ordered Ba₀.₂₅Ca₀.₇₅HN in No. 107
functional: PBEsol+D3
effective mass of electrons: 0.31 m₀

CaCu₂SiSe₂Te₂ in No. 5
functional: r2SCAN meta-GGA
effective mass of electrons: 0.39 m₀

ordered K₀.₂₅Rb₀.₇₅TlS in No. 156
functional: DFT (PBEsol)
effective mass of electrons: 0.30 m₀

Sn₄S₇O in No. 1
functional: MS1
effective mass of electrons: 0.40 m₀